First-principles data

Formula	Space group	System	Functional	Remark	Highest phonon wavenumber at q = 0 (without LO–TO splitting) [cm⁻¹]
Ca₂InO₃F	#129	-	DFT-r2SCAN	without LO-TO splitting	702
gallium(III) selenide	#62	-	rVV10	without LO-TO splitting	292
Zr₂CoSi₂	#12	-	DFT-PBEsol	without LO-TO splitting	426
ordered In₀.₂₅Ga₀.₂₅Al₀.₅P	#8	under biaxial strain of -4.5% in the (001) plane, other dimensions fixed	DFT-PBEsol	without LO-TO splitting	498
Mo2SSe2Te	Pm	+2% biaxial strain in the (001) plane	SevenNet-l3i5+D3(BJ) (machine-learned potential)	without LO-TO splitting	358
Ru5Ni	P-6m2	at 5 GPa	PET-OMat-S (machine-learned potential)	without LO-TO splitting	275
SiC₂N₄	#224	under 1 GPa	DFT-r2SCAN	without LO-TO splitting	2478
ordered InPSTe₂.₅Se₀.₅	#1	under uniaxial strain of +0.5% in the [010] direction	DFT-PBEsol	without LO-TO splitting	505
SnPtS₂TeSe	#12	under uniaxial strain of +1.2% in the [010] direction	rVV10	without LO-TO splitting	280
magnesium tetraphosphide	#14	under 10 GPa	DFT-r2SCAN	without LO-TO splitting	526
Nb₆IrAl	#200	-	DFT-HSE06	without LO-TO splitting	309
ordered Sn₀.₅Ge₀.₄Si₀.₁	#44	[001]–[100] shear strain: +2.25%	PET-MAD-S 1.6 (machine-learned potential)	without LO-TO splitting	337